DFT results

When an In atom (bonded to 6 O; 3.57 Å from the defect) at interstitial H (charge -1; as a hydroxyl; nearest metals Ga at 2.5 Å, In at 2.6 Å, In at 2.8 Å, In at 2.8 Å and In at 3.1 Å) in a-InGaZnO₄ (low density, 5.24 g/cc) is calculated with r²SCAN (remark: not checked against measurements; a learned potential made the glass; metals trap two of the electrons, and in HSE06 such forms are almost never as stable as charge +1; without the cell's charged background, about 0.2 eV higher per unit of positive charge; with the core hole its sign may differ), the ΔE_B(In 1s, initial state) with respect to the pristine-film In average is 0.13 eV and the initial-state In 1s core-level shift (CLS) from the same atom's binding energy in the pristine structure is 0.20 eV. When an In atom (bonded to 5 O and 1 H; to 6 O without the defect; 2.19 Å from the defect) at an O vacancy holding one H (charge +1; as H on metal; the missing O was bonded to 2 In and 2 Zn; nearest metals Zn at 2.0 Å, In at 2.2 Å, In at 2.2 Å, Zn at 2.5 Å and Zn at 3.5 Å) in amorphous 2:1:1 indium-gallium-zinc oxide is calculated with r²SCAN (remark: not checked against measurements; a learned potential made the glass; without the cell's charged background, about 0.2 eV higher per unit of positive charge; with the core hole its sign may differ), the ΔE_B(In 1s, initial state) with respect to the pristine-film In average is 0.54 eV and the initial-state In 1s core-level shift (CLS) from the same atom's binding energy in the pristine structure is 0.49 eV. When an In atom (bonded to 6 O; 3.76 Å from the defect) at an O vacancy holding one H (charge +1; as H on metal; the missing O was bonded to 4 In; nearest metals In at 1.9 Å, In at 2.2 Å, In at 2.3 Å, In at 2.5 Å and In at 3.7 Å) in In₂O₃ in the amorphous state is calculated with r²SCAN (remark: not checked against measurements; a learned potential made the glass; without the cell's charged background, about 0.2 eV higher per unit of positive charge; with the core hole its sign may differ), the ΔE_B(In 1s, initial state) with respect to the pristine-film In average is 0.08 eV and the initial-state In 1s core-level shift (CLS) from the same atom's binding energy in the pristine structure is 0.09 eV.